Compound; Symmetry; Case; Theory; Result
Li9Al4; C2/m; -; r2SCAN+rVV10; "volumetric mass density 1.31 g/cc; energy relative to competing phases -2 meV per atom; cohesive energy (E_coh) 2.43 eV/atom; D(EF) 0.22 per eV per atom"
orthorhombic Li₂RhCu; Pmmm; wavelength: 633, thickness: 10; r2SCAN, for the best-conducting or the mean polarisation; lowest plasmon energy (best-conducting or mean polarization) 7.55 eV